DFT results

With r2SCAN+rVV10, we obtain for chalcopyrite cadmium germanium phosphide a net magnetization of 0.00 Bohr magnetons per atom.
With r²SCAN, we obtain for ZrFe3Ge2 (space group Pmmn) a net magnetization of 1.02 Bohr magnetons per atom.
Calculations on O2Te4V3 (space group C2/m) with r²SCAN (remark: the magnetic order is undecided) yield a net magnetization of 0.61 Bohr magnetons per atom.
Calculations on IrMnS4 (space group P21/c) with r²SCAN yield a net magnetization of 0.00 Bohr magnetons per atom.
With HSE, we obtain for P4Sr3 (space group Fdd2) a net magnetization of 0.00 Bohr magnetons per atom.
Calculations on Nb3W5 (space group Im-3m) with r²SCAN yield a net magnetization of 0.00 Bohr magnetons per atom.
Calculations on MoO4Sn (space group I41md) with HSEsol yield a net magnetization of 0.33 Bohr magnetons per atom.
With r²SCAN, we obtain for N3YZr2 (space group I4/mmm) a net magnetization of 0.00 Bohr magnetons per atom.
Calculations on TiOBr (space group Pmmn) with r2SCAN+D4 yield a net magnetization of 0.00 Bohr magnetons per atom.
With r²SCAN, we obtain for La3Pd4Zn4 (space group Immm) a net magnetization of 0.00 Bohr magnetons per atom.
With r2SCAN+rVV10, we obtain for CdC6O2N10H8 (space group P21/c) a net magnetization of 0.00 Bohr magnetons per atom.
Calculations on AsCuHfSi (space group P4/nmm) with r²SCAN yield a net magnetization of 0.00 Bohr magnetons per atom.
With r2SCAN+rVV10, we obtain for α-zinc diphosphide (space group P43212) a net magnetization of 0.00 Bohr magnetons per atom.
Calculations on CrO6PdSb (space group P42nm) with r2SCAN+U yield a net magnetization of 0.00 Bohr magnetons per atom.
With r²SCAN, we obtain for Na5O5Sb (space group C2/m) a net magnetization of 0.00 Bohr magnetons per atom.
Calculations on As6BaPt4 (space group C2/c) with r²SCAN yield a net magnetization of 0.00 Bohr magnetons per atom.